First-principles data

Compound, System, Method, Remark, Result
polar orthorhombic (Pca21) Hf0.5Zr0.5O2 with Ca on 3.12% of the cation sites and compensating vacancies on 1.56% of the O sites, "(001) film at +3% biaxial strain, one quasi-random Zr16Hf15CaO63 cell, uniform polarization reversal with oxygen crossing the cation planes, through Pbcm", HSE06 on r2SCAN+rVV10 geometries, not checked against measurements, activation barrier for ferroelectric switching 197.9 meV per formula unit
wurtzite-structure Al0.75Sc0.25N with 16.7% of its cation sites occupied by La, "(0001) thin film, +2% epitaxial strain, one Al28Sc12La8N48 SQS supercell, lowest unconstrained path found for ferroelectric switching of 48 f.u.", r2SCAN+rVV10, not checked against measurements, activation barrier for ferroelectric switching 20.8 meV per formula unit
wurtzite AlN with La on 8.33% of the cation sites, "(0001) film at +2% biaxial strain, one quasi-random Al44La4N48 cell, lowest unconstrained path found for polarization reversal in 48 formula units", r2SCAN+rVV10, not checked against measurements, activation barrier for ferroelectric switching 58.8 meV per formula unit
Pca2_1 HfO2:Sn with 3.12% Sn on the cation sublattice and 3.12% uncompensated O vacancies on the O sublattice, "stress-free, one Hf31SnO62 SQS, homogeneous ferroelectric reversal along the tetragonal-mediated path", HSE06 on r2SCAN+rVV10 geometries, not checked against measurements, activation barrier for ferroelectric switching 47.7 meV per formula unit
Ca-doped polar orthorhombic HfO2 (Pca2₁) with Ca on 3.12% of cation sites and charge-compensating vacancies on 1.56% of O sites, "film orientation (001), biaxial strain -2%, one Hf31CaO63 SQS, switching path: uniform, via Pbcm, oxygen through the cation planes", DFT (PBEsol), not checked against measurements, "activation barrier for ferroelectric switching 145.6 meV per formula unit; energy of the switched state referenced to the as-built state, dopants staying on the same sites -0.2 meV per formula unit; Ps along c (ΔP/2) 65.5 μC cm⁻²"
wurtzite GaN with In on 16.7% of the cation sites, "stress-free, one quasi-random Ga40In8N48 cell, lowest unconstrained path found for polarization reversal in 48 formula units", r2SCAN+rVV10, not checked against measurements, activation barrier for ferroelectric switching 119.7 meV per formula unit
polar orthorhombic (Pca21) ZrO2 with Si on 3.12% of the cation sites and uncompensated vacancies on 3.12% of the O sites, "stress-free, one quasi-random Zr31SiO62 cell, uniform polarization reversal with oxygen crossing the cation planes, through Pbcm", HSE06 on r2SCAN+rVV10 geometries, not checked against measurements, activation barrier for ferroelectric switching 161.5 meV per formula unit
wurtzite Al0.67Sc0.33N alloyed with Be at 4.17% of the metal sites and O at 4.17% of the non-metal sites, "σ = 0, Al30Sc16Be2N46O2 SQS (one configuration), lowest path found for P reversal of 48 f.u., no constraint on the path", DFT (PBEsol), not checked against measurements, activation barrier for ferroelectric switching 55.0 meV per formula unit